HSE gives the B_N-N_B complex in hexagonal boron nitride (at the measured lattice, charge +1, spin 1/2, about Cs symmetry, nucleus: B with 3 N at 1.37 to 1.45 Å, 1.45 Å from the atom with the most spin) (remark: in a test radical the isotropic part was over 25% off the all-electron value) a boron-11 hyperfine tensor eigenvalue closest to zero of -6.41 MHz, a boron-11 HFC principal value (second largest in magnitude) of -9.17 MHz, a boron-11 HFC principal value (largest in magnitude) of -12.6 MHz and a core-polarization contribution to the ¹¹B isotropic hyperfine coupling constant of -0.67 MHz.
HSE predicts that B on Al's site next to Be on Al's site in wurtzite AlN in P63mc (charge 0, spin 1/2, about C1 symmetry, nucleus: B with 4 N at 1.60 to 1.67 Å, part of the defect, 1.6 Å from the atom with the most spin) (remark: in a test radical the isotropic part was over 25% off the all-electron value) has a boron-11 hyperfine tensor eigenvalue closest to zero of -17.6 MHz, a boron-11 HFC principal value (second largest in magnitude) of -24.7 MHz, a boron-11 HFC principal value (largest in magnitude) of -25.9 MHz and a core-polarization contribution to the ¹¹B isotropic hyperfine coupling constant of 2.08 MHz.
HSE gives B on Si's site next to C on Si's site in 4H-SiC in P63mc (4H polytype, charge 0, spin 1/2, on the quasi-cubic site of Si and the quasi-cubic site of Si, about C1 symmetry, nucleus: B with 3 C at 1.64 Å, part of the defect, 2.64 Å from the atom with the most spin) (remark: in a test radical the isotropic part was over 25% off the all-electron value) a boron-11 hyperfine tensor eigenvalue closest to zero of 0.81 MHz, a boron-11 HFC principal value (second largest in magnitude) of 0.93 MHz, a boron-11 HFC principal value (largest in magnitude) of 5.23 MHz and a core-polarization contribution to the ¹¹B isotropic hyperfine coupling constant of 0.15 MHz.